Calculations on the reaction [C5H14NSi]* + HfCp2Me2 → Me* + [C5H14NSi]Hf(C5H5)2Me* (HfCp2Me2 = bis(cyclopentadienyl)dimethylhafnium) at a full inhibitor layer of (dimethylamino)trimethylsilane (bound by SiMe3(NMe2) → SiC5H14N* + ½ H2; 2.0 per nm²) on bare W(110) slab (lateral cell area 1.48 nm², under 10 Pa of gas) with transition-state theory on optB88-vdW//r2SCAN+rVV10 (remark: not checked against measurements; from a constrained structure, not a true saddle; other bonds change too; with estimated vibrations) yield a log10 of the back-reaction rate constant in s⁻¹ at 250 °C of -1.0.
Calculations on the reaction MoCp2H2 → MoH2(C5H5)* + C5H5* (MoCp2H2 = bis(cyclopentadienyl)dihydridomolybdenum) on clean (100)-oriented TiN surface (lateral cell area 1.16 nm², under 10 Pa of gas) with transition-state theory on r2SCAN+rVV10 (remark: this method missed its lab check on sticking probabilities; a higher saddle may lie on the way; crowded by its periodic images) yield a log10 of the back-reaction rate constant in s⁻¹ at 250 °C of 10.4.
With transition-state theory on optB88-vdW//r2SCAN+rVV10, we obtain for the reaction Ru(EtCp)(dmpd) → C14H19Ru* + H* (by C-H scission; Ru(EtCp)(dmpd) = (2,4-dimethylpentadienyl)(ethylcyclopentadienyl)ruthenium) at a full inhibitor layer of acetic acid (bound by AcOH → C2H3O2* + ½ H2; 7.6 per nm²), less one molecule per cell, on bare Ru(0001) slab (lateral cell area 1.57 nm², under 10 Pa of gas) (remark: not checked against measurements; a product has no bond to the surface, and might desorb; with estimated vibrations) a log10 of the back-reaction rate constant in s⁻¹ at 250 °C of 7.2.